Calculated properties

Task: estimate the LDA result for CoGaGe (F-43m).
Answer: elastic constant C44 52.73 GPa, Poisson's ratio (Hill average) 0.359, longitudinal speed of sound in a polycrystal 5.201 km/s, transverse speed of sound in a polycrystal 2.441 km/s and elastic Debye temperature 339.2 K

Q: What does r2SCAN+rVV10 give for CsNaPbF6 (P312)?
A: The formation energy is -2.61 eV per atom.

Q: What does PBEsol give for MgCdZnO3 (P-3m1) (-3% uniaxial strain along [0001]) (remark: doubtful)?
A: The mean electronic relative permittivity is 5.029 and the long-wavelength refractive index (mean over directions) is 2.243.

Task: estimate the PBEsol result for YNi6P4 (P-6m2).
Answer: calculated band gap 0.00 eV

Task: estimate the CHGNet 0.3.0 (machine-learned potential) result for RbNiSbF6 (P3).
Answer: shear modulus (Hill average) 7.22 GPa, Young's modulus (Hill average) 18.96 GPa, elastic constant C11 42.33 GPa, elastic constant C12 22.44 GPa, elastic constant C13 10.20 GPa and elastic constant C33 13.94 GPa

Q: What does WC give for GaAl4N5 (I4/m)?
A: The electron effective mass is 0.52 electron masses.

Q: What does PBEsol give for NiCu2Al (I4/mmm)?
A: The density of states within about 0.2 eV of the Fermi level is 0.420 states/eV per atom, the mean Fermi velocity is 7.048 10⁵ m/s, the shear modulus (Hill average) is 56.93 GPa, the Young's modulus (Hill average) is 153.5 GPa, the elastic constant C11 is 200.3 GPa and the elastic constant C12 is 166.8 GPa.

Task: estimate the PBEsol result for ZnTe (F-43m) (+2.4% uniaxial deformation along [110]).
Answer: energy relative to the unstrained cell 2.782 meV/atom and uniaxial stress, positive in tension 1.499 GPa

Task: estimate the SG4 result for YMoC2 (P63/mmc).
Answer: density of states within about 0.2 eV of the Fermi level 0.403 states/eV per atom

Q: What does PBEsol give for Ca2ScTaO6 (P4/mmm)?
A: The bulk modulus is 168 GPa.

Task: estimate the r2SCAN result for Nb4B2SnO (P-6m2).
Answer: formation energy -0.86 eV per atom

Task: estimate the rVV10 result for PdPt3S8 (P-3m1).
Answer: volume 19.0 Å³ per atom

Q: What does r2SCAN give for HfTaF6 (Fm-3m) (remark: doubtful: a missing or small moment may come from starting with too little spin, or none)?
A: The formation energy is -3.00 eV per atom.

Q: What does LDA give for PtN2O2 (R-3m) (remark: doubtful: it relaxed to a cell whose proportions differ from the given one's by over 8%)?
A: The volume is 12.7 Å³ per atom.

Task: estimate the PBEsol result for Sc3Tl2InSe6 (C2/m).
Answer: shear modulus (Hill average) 28.66 GPa, Young's modulus (Hill average) 71.98 GPa, Poisson's ratio (Hill average) 0.256, longitudinal speed of sound in a polycrystal 3.713 km/s, transverse speed of sound in a polycrystal 2.127 km/s and elastic Debye temperature 241.5 K

Q: What does HSE06 give for hcp Au (P63/mmc) (+1% uniaxial strain along [11-20]) (remark: doubtful: the k-mesh, or the interpolation on it, may be too coarse; without LO-TO splitting)?
A: The highest zone-center phonon is 139 cm⁻¹.